Calculated properties

r2SCAN+rVV10 gives an atomically thin sheet of W₂NbS₄Te₂ [Cm] (2L) an average nearest-neighbor distance ⟨dNN⟩ of 2.486 Å, an out-of-plane distance between the outermost atoms of 10.16 Å and an average spacing between neighboring layers of 6.492 Å. r2SCAN+D3(BJ) predicts that an atomically thin sheet of ordered WS₁.₅Te₀.₅ [Cm] (1 monolayer) has an average nearest-neighbor distance ⟨dNN⟩ of 2.454 Å, an out-of-plane distance between the outermost atoms of 3.496 Å, a unit-cell edge length a of 3.260 Å and a unit-cell edge length b of 5.608 Å. GGA-PBEsol gives the (001) surface of β-BiFeO3 [Pnma] (10.7 Å film) (remark: not the ground state) an average nearest-neighbor distance ⟨dNN⟩ of 1.963 Å, a vertical distance between the film's topmost and bottommost nuclei of 9.784 Å and a separation of the closest pair of atoms of 1.817 Å. r²SCAN predicts that the (101̄0) facet of InAu₃Sc₂ [P3̄m1] (8.2 Å thick) has an average nearest-neighbor distance ⟨dNN⟩ of 2.786 Å, a vertical distance between the film's topmost and bottommost nuclei of 6.500 Å and a separation of the closest pair of atoms of 2.712 Å. GGA-PBEsol gives a thin (101)-oriented layer of Co₂GdB₂ (thickness of about 10 Å, with substitution of the outermost Co by Fe) an average nearest-neighbor distance ⟨dNN⟩ of 2.120 Å, an out-of-plane distance between the outermost atoms of 8.659 Å and a substituent–host NN distance in the slab of 1.898 Å. r²SCAN gives the (001) facet of Sc₃Se₂S [Immm] (5.7 Å thick) an average nearest-neighbor distance ⟨dNN⟩ of 2.579 Å, a vertical distance between the film's topmost and bottommost nuclei of 4.027 Å and a separation of the closest pair of atoms of 2.460 Å. r²SCAN gives the (100) facet of Mo₃V₈ [C2/m] (10.7 Å thick) an average nearest-neighbor distance ⟨dNN⟩ of 2.474 Å, a vertical distance between the film's topmost and bottommost nuclei of 9.861 Å and a separation of the closest pair of atoms of 2.352 Å. r²SCAN predicts that the (112̄0) facet of GaHf₄AsN₂ [P6̄m2] (8.2 Å thick) has an average nearest-neighbor distance ⟨dNN⟩ of 2.309 Å, a vertical distance between the film's topmost and bottommost nuclei of 7.529 Å and a separation of the closest pair of atoms of 2.124 Å. r²SCAN predicts that the (110) facet of Al₃Ni₂Pd [P4/mmm] (8.2 Å thick) has an average nearest-neighbor distance ⟨dNN⟩ of 2.452 Å, a vertical distance between the film's topmost and bottommost nuclei of 6.319 Å and a separation of the closest pair of atoms of 2.359 Å. r²SCAN gives the (110) surface of Pt4Pd4Zn [I4/mmm] (11.6 Å film) an average nearest-neighbor distance ⟨dNN⟩ of 2.685 Å, a vertical distance between the film's topmost and bottommost nuclei of 9.654 Å and a separation of the closest pair of atoms of 2.658 Å. r²SCAN predicts that the (001) facet of AlAu₄ [I4/m] (9.5 Å thick) has an average nearest-neighbor distance ⟨dNN⟩ of 2.562 Å, a vertical distance between the film's topmost and bottommost nuclei of 7.480 Å and a separation of the closest pair of atoms of 2.530 Å. r²SCAN predicts that the (101̄0) facet of W₇V₂ [P3̄m1] (11.4 Å thick) has an average nearest-neighbor distance ⟨dNN⟩ of 2.602 Å, a vertical distance between the film's topmost and bottommost nuclei of 9.934 Å and a separation of the closest pair of atoms of 2.462 Å. r²SCAN gives the (100) facet of AlRu₄Ti₃ [I4/mmm] (6.4 Å thick) an average nearest-neighbor distance ⟨dNN⟩ of 2.558 Å, a vertical distance between the film's topmost and bottommost nuclei of 4.350 Å and a separation of the closest pair of atoms of 2.534 Å. GGA-PBEsol predicts that the (112̄0) facet of NiCo₂Fe [R3m] (6.2 Å thick) has an average nearest-neighbor distance ⟨dNN⟩ of 2.369 Å, a vertical distance between the film's topmost and bottommost nuclei of 4.939 Å and a separation of the closest pair of atoms of 2.325 Å. GGA-PBEsol gives the (101) facet of Ni₃Fe₂Mn₅ [P4/mmm] (11.2 Å thick) an average nearest-neighbor distance ⟨dNN⟩ of 2.407 Å, a vertical distance between the film's topmost and bottommost nuclei of 10.50 Å and a separation of the closest pair of atoms of 2.287 Å. r²SCAN predicts that the (112̄0) facet of Al₃CuPd₂ [P3̄m1] (6.4 Å thick) has an average nearest-neighbor distance ⟨dNN⟩ of 2.561 Å, a vertical distance between the film's topmost and bottommost nuclei of 4.393 Å and a separation of the closest pair of atoms of 2.516 Å.